First-principles data

Crystal & Symmetry & Functional & Remark & ΔEf [eV per atom] \\
\hline
Ba4In4AsP3 & Pm, #6 & rMS-RPBEl & doubtful: it includes the strain energy of another functional's geometry & -0.81 \\
Ta2S & P4/nmm, #129 & r2SCAN+SOC & doubtful: it includes the strain energy of another functional's geometry & -0.69 \\
Ta6MnFeIr8 & Immm & r2SCAN meta-GGA & - & -0.60 \\
Zr4S5SeTe2 & Pm, #6 & r2SCAN+D3(BJ) & - & -1.62 \\